Simulation summary

| Formula | Case | Theory | Remark | Monolayer thickness (from the uncoated surface's top atom to the molecules', not counting H) [Å] |
|---|---|---|---|---|
| clean GaN(10-10) surface | ordered monolayer of the amine C18H39N (R-NH2 → RNH2*, R = octadecyl), areal density 4.06 nm⁻², 2-molecule supercell | rev-vdW-DF2 | this kind of calculation missed its lab check; protons moved, so the layer isn't quite the equation's product | 17.7 |
| bare Pt(111) | ordered monolayer of the carboxylic acid C13H10O2 (R-COOH → RCOO* + ½ H2, R = biphenyl-4-yl), 5 molecules per nm², 2 per cell | rev-vdW-DF2 | this kind of calculation missed its lab check | 11.2 |